the reaction AlBr* → Al* + Br* on Al/Sc-terminated Al3Sc(111)
functional: RPBE//rev-vdW-DF2
remark: this method puts whole depositions too far uphill
reaction energy relative to isolated adsorbed species, without coadsorbate interactions: 0.17 eV

methylated amorphous SiO<sub>2</sub> with 2.8 Si-CH<sub>3</sub>/nm² and 1.4 OH/nm² (model of SiOCH), reaction GeH4 → GeH3* + H* (with the H going to the surface's O, opening one of the surface's Si-O bonds), simulation cell cross-section 1.45 nm²
functional: rev-vdW-DF2//r2SCAN+rVV10
remark: not checked against measurements; one patch of a glass that a learned potential made; the slab may have a lower form
annealed-surface reaction energy, separated reactants to adsorbed products: 0.33 eV

RuCl2(CO)2(ads) → RuCl2(CO)(ads) + CO(ads) on Cl-covered Ru(0001), initial Cl coverage 5.9 atoms nm⁻², supercell area of 1.02 nm²
functional: rev-vdW-DF2
remark: this method puts whole depositions too far uphill; an adsorbed state may be short-lived
reaction energy relative to isolated adsorbed species, without coadsorbate interactions: -0.39 eV

C<sub>2</sub>H<sub>2</sub>* → 2 CH* on B-precovered Ir(111) (23.3 B/nm²), cell cross-section 1.03 nm^2
functional: optB88-vdW//rev-vdW-DF2
remark: not checked against measurements; the surface itself rearranges; the layer rearranges into a higher form than its reference, and a lower one may exist; the layer rearranges into a lower form than its reference; the search may have missed a lower arrangement of the layer
reaction energy relative to isolated adsorbed species, without coadsorbate interactions: -1.43 eV

clean Mo(110), reaction PhCOOH → C7H5O2* + H* (by C-H scission; PhCOOH = benzoic acid), simulation cell cross-section 1.12 nm²
functional: RPBE//r2SCAN+rVV10
remark: not checked against measurements
ΔE<sub>r</sub> for forming the adsorbed products from the non-interacting reactants: -1.37 eV

elementary step CH<sub>3</sub>NC(CH<sub>3</sub>)NCH<sub>2</sub>* + O* → CH<sub>3</sub>NC(CH<sub>3</sub>)NCH* + OH* on Rh(111)
functional: RPBE//rev-vdW-DF2
remark: not checked against measurements
reaction energy relative to isolated adsorbed species, without coadsorbate interactions: 0.33 eV

reaction cyclo[CH2CH2CHCHCH]* → CpH* + H* on Si/Ti-terminated C54-TiSi2(131) (axes a < b < c)
functional: r2SCAN+rVV10//rev-vdW-DF2
remark: not checked against measurements
reaction energy relative to isolated adsorbed species, without coadsorbate interactions: 0.23 eV

bond cleavage in MoNCl<sub>2</sub>* yielding MoNCl* and Cl* on the Mo/N-terminated (001) facet of β-phase Mo<sub>2</sub>N
functional: r2SCAN+rVV10//rev-vdW-DF2
remark: this method puts whole depositions too far uphill
reaction energy relative to isolated adsorbed species, without coadsorbate interactions: -0.24 eV

surface dissociation step CH<sub>3</sub>NCH<sub>2</sub>CHN(CH<sub>3</sub>)CH<sub>3</sub>* + * → CH<sub>3</sub>NCH<sub>2</sub>CHN(CH<sub>2</sub>)CH<sub>3</sub>* + H* on Ni/Si-terminated NiSi(111)
functional: rev-vdW-DF2
remark: not checked against measurements
reaction energy relative to isolated adsorbed species, without coadsorbate interactions: -0.17 eV

the reaction Ti(cyclo[CCHCHCHCH])(CH3)2(Cp)* → Ti(CH3)2(Cp)* + cyclo[CCHCHCHCH]* on N/Ti-terminated TiN(100)
functional: r2SCAN+rVV10//rev-vdW-DF2
remark: this method puts whole depositions too far uphill
reaction energy relative to isolated adsorbed species, without coadsorbate interactions: 0.09 eV

reaction CuI* + B* → Cu* + BI* on Cu(111)
functional: r2SCAN+rVV10//rev-vdW-DF2
remark: this method puts whole depositions too far uphill
reaction energy relative to isolated adsorbed species, without coadsorbate interactions: 0.02 eV

clean Si(111)-2×2 with adatoms, reaction NH3(g) → NH2* + H* (dissociative adsorption; NH2 goes to the Si adatom and H to the Si rest atom) at an adatom and the nearest rest atom (bare Si and bare Si), slab area 1.54 nm² per cell
functional: RPBE//r2SCAN+rVV10
remark: not checked against measurements
reaction energy relative to the separated reactants: -1.60 eV

the reaction Ru(CH3C(CH2)C(CH2)CH2)* → Ru* + CH3C(CH2)C(CH2)CH2* on Ru/Si-terminated CsCl-type RuSi(110)
functional: optB88-vdW//rev-vdW-DF2
remark: this method puts whole depositions too far uphill
reaction energy relative to isolated adsorbed species, without coadsorbate interactions: 1.28 eV

hydrogenated amorphous silicon carbonitride (a-SiCN:H, 39 at.% H, Si<sub>36</sub>N<sub>22</sub>C<sub>28</sub>H<sub>54</sub> cell), reaction Si-C + H2S → Si-SH + H-C of one molecule with one Si-C bond, at one 1.89 Å bond picked for a low transition state and for a low product, with the attacked Si bonded to 1 H, 1 N and 2 C, and the leaving C to 1 H and 3 Si at angles of 90°, 110° and 146° to the bond
functional: rev-vdW-DF2 on r2SCAN+rVV10 geometries
remark: the same calculation in r2SCAN+rVV10 missed its lab check on reaction energies; the glass is a bond-switching model
overall reaction energy from the free gas molecule and guest-free glass to the product (negative if downhill): -1.59 eV

reaction WCp2* + H* → W(Cp)* + CpH* on W(110)
functional: RPBE//rev-vdW-DF2
remark: this method puts whole depositions too far uphill
reaction energy relative to isolated adsorbed species, without coadsorbate interactions: 0.26 eV

the reaction Cu(cyclo[CCHCHCHCH])* → Cu* + cyclo[CCHCHCHCH]* on Al-terminated θ-CuAl2(001)
functional: r2SCAN+rVV10//rev-vdW-DF2
remark: this method puts whole depositions too far uphill; the surface itself rearranges
reaction energy relative to isolated adsorbed species, without coadsorbate interactions: -0.08 eV

non-crystalline HfO<sub>2</sub> with 6.7 surface OH groups per square nanometer, reaction O-H* + HfCp2Cl2 → O-Hf(C5H5)2Cl* + HCl (HfCp2Cl2 = dichlorobis(cyclopentadienyl)hafnium), simulation cell cross-section 1.19 nm²
functional: r2SCAN+rVV10
remark: not checked against measurements; one patch of a glass that a learned potential made
ΔE<sub>r</sub> for forming the adsorbed products from the non-interacting reactants: -0.78 eV
reaction energy to the fully separated products, referenced to the separated reactants: -0.27 eV
ΔE<sub>des</sub> (gaseous product): 0.51 eV